First-principles data

formula	case	theory	remark	mean Δa/a_0 (free cell) [%]	lattice strain parallel to c on releasing the cell constraint [%]	fractional change in lattice spacing normal to c if the supercell were relaxed [%]	(Δa/a)/N_dopant [Å3]	calculated energy gap change attributable purely to doping-induced lattice strain [eV]
InGaZnO4 (space group R3m) doped with 1.4×10²¹ cm⁻³ B on 11.1% of the Zn sites	Ga and Zn on distinct layers, neutral supercell dopants, host r2SCAN lattice constants, m site symmetry	r²SCAN	not checked against measurements; another form is close in energy, and other methods may prefer it	-0.420	-0.931	-0.164	-3.08	0.062
V-substituted 2H-WSe2 (P63/mmc, 4.17% of W replaced, N_V = 6.7×10²⁰ cm⁻³)	neutral impurities arranged periodically in the bulk layered host, at the pure host's r2SCAN+rVV10 lattice constants	r2SCAN+rVV10	not checked against measurements; rough, as the carriers share unlike valleys	-0.133	-0.652	0.127	-1.98	-0.032